Computed values

With PBEsol, we obtain for Y2Hf2Rh3 in R-3m, rhombohedral an energy of formation of -0.75 eV/atom.
Calculations on CoGa2SSe3 in P1, triclinic with PET-OMat-S+D3(BJ) (machine-learned potential) (remark: not the ground state) yield an energy of formation of -0.46 eV/atom.
Calculations on Ta5Nb3N6 in C2/m with BEEF-vdW yield an energy of formation of -0.88 eV/atom.
With HSE06, we obtain for U2RhIn8 in P4/mmm, tetragonal (remark: not the ground state; doubtful: it includes the strain energy of another functional's geometry) an energy of formation of -0.48 eV/atom.
Calculations on Cs2Na2HfSe4 in C222, orthorhombic with HSE06 yield an energy of formation of -1.41 eV/atom.
Calculations on NbNi5 in C2/m with vdW-DF-cx (remark: doubtful: it includes the strain energy of another functional's geometry) yield an energy of formation of -0.22 eV/atom.
With r2SCAN, we obtain for RuAg2O2F4 in C2/m, monoclinic an energy of formation of -1.29 eV/atom.
Calculations on Cr2Al9 in P2_1/c, monoclinic with SevenNet-0 (machine-learned potential) yield an energy of formation of -0.11 eV/atom.
With PBEsol, we obtain for OsAl2B2 in P4/mbm, tetragonal an energy of formation of -0.25 eV/atom.
With PET-OMAD-S (machine-learned potential), we obtain for Sn2CdBi2 in I4/mmm an energy of formation of 0.14 eV/atom.
With AM05, we obtain for La6C2BiSb in Fm-3m, cubic an energy of formation of -0.53 eV/atom.
With PBEsol, we obtain for K2CdGeSe4 in I-4, tetragonal an energy of formation of -0.76 eV/atom.